Calculations on RbLiZnO2 in C2/m with r²SCAN yield an E$_{f}$ of -1.68 eV per atom.

With r²SCAN, we obtain for HgLi$_{2}$S$_{2}$Se$_{2}$Si in C2, #5 an E$_{f}$ of -0.92 eV per atom.

With AM05, we obtain for BaCuScSe$_{3}$ in Cmcm, #63 (remark: doubtful: it includes the strain energy of another functional's geometry) an E$_{f}$ of -1.49 eV per atom.

With AM05, we obtain for Pt7Ag in Fm-3m an E$_{f}$ of 0.00 eV per atom.

Calculations on BaGe$_{3}$Pt in I4mm, #107 with r²SCAN+SOC yield an E$_{f}$ of -0.67 eV per atom.

With LDA, we obtain for C$_{5}$MoNbW$_{3}$ in P3m1, #156 (remark: doubtful: it includes the strain energy of another functional's geometry) an E$_{f}$ of -0.24 eV per atom.

With r²SCAN, we obtain for AlLa$_{6}$SiZn$_{4}$ in I4/mmm, #139 an E$_{f}$ of -0.37 eV per atom.

With vdW-DF-cx, we obtain for Ta2PtAl3 in P3m1 (remark: doubtful: it includes the strain energy of another functional's geometry) an E$_{f}$ of -0.22 eV per atom.

Calculations on S$_{2}$SeSn$_{2}$TeZn$_{2}$ in Pm, #6 with rVV10 yield an E$_{f}$ of -0.47 eV per atom.

Calculations on Al$_{3}$Ti$_{2}$ in Fdd2, #43 with PET-OMAD-S (machine-learned potential) yield an E$_{f}$ of -0.37 eV per atom.

With MACE-MPA-0 (machine-learned potential), we obtain for Sc3As2Se in Immm an E$_{f}$ of -1.50 eV per atom.

With r²SCAN, we obtain for Ca$_{3}$O$_{5}$Si in P$\bar{4}$3m, #215 an E$_{f}$ of -3.20 eV per atom. Experimentally, Ca3O5Si (phase not stated) has a formation enthalpy of -688.4 kcal/mol (298 K).